Formula & Space group & Case & Functional & Remark & Formation energy [eV per atom] \\
\hline
hexagonal Cr$_{3}$MnO$_{8}$Zn & P6$_{3}$mc & - & PBE+U & - & -1.99 \\
CdCuO2 & R3m & - & PBE & - & -0.62 \\
cubic AgLi$_{2}$Pd & Fm$\bar{3}$m & - & r2SCAN & - & -0.29 \\
trigonal Hf$_{2}$O$_{6}$Zr & P$\bar{3}$m1 & - & r2SCAN+rVV10 & doubtful: it includes the strain energy of another functional's geometry & -3.88 \\
tetragonal CaCu$_{2}$O$_{8}$Sb$_{2}$Sr$_{2}$ & I4/mmm & - & r2SCAN & doubtful: it includes the strain energy of another functional's geometry & -1.79 \\
trigonal CdHgTe$_{3}$Zn & P3m1 & - & r2SCAN+D3(BJ) & doubtful: it includes the strain energy of another functional's geometry & -0.39 \\
hexagonal AlAsGaN & P$\bar{6}$m2 & - & SevenNet-0 (machine-learned potential) & doubtful: it relaxed to a cell whose proportions differ from the given one's by over 8% & 0.21 \\
trigonal CdCl$_{6}$Ge$_{2}$ & P$\bar{3}$m1 & - & LDA & - & -1.04 \\
hexagonal AgLaZn & P$\bar{6}$m2 & - & PBE & - & -0.35 \\
orthorhombic IK$_{2}$MnP & Ima2 & FM spin arrangement & r2SCAN & doubtful: it includes the strain energy of another functional's geometry & -0.85 \\
hexagonal Co$_{2}$NiP$_{2}$Pd & P$\bar{6}$2m & - & SevenNet-l3i5 (machine-learned potential) & - & -0.36 \\
CsCl-type LiAg & Pm-3m & - & PBEsol & - & -0.19 \\